We ran r²SCAN on Hf$_2$NbVO$_8$F$_2$ [No. 8] (under 2 GPa pressure) and found that its volume per atom is 13.6 Å³/atom.

When HgMoF$_6$ [No. 166] is calculated with rev-vdW-DF2 (remark: doubtful), the volume per atom is 18.2 Å³/atom.

When Fe6CoPtNi4 [Amm2] is calculated with EAM (force field), the volume per atom is 11.5 Å³/atom.

We ran MS-PBEl on WRu$_3$O$_8$ [No. 12] (under 5 GPa pressure) and found that its volume per atom is 10.7 Å³/atom.